Q: What does DD-PBE0 on HSE06 geometries give for B on Si's site next to interstitial Cu in α-quartz SiO2 (P3221) (charge -1, spin 1/2, about C2 symmetry) (remark: this charge is never the stable one)?
A: The net spin on all the B atoms is 0.00 electrons, the net spin on all the Cu atoms is 0.33 electrons, the net spin on all the O atoms is 0.42 electrons and the net spin on all the Si atoms is 0.25 electrons.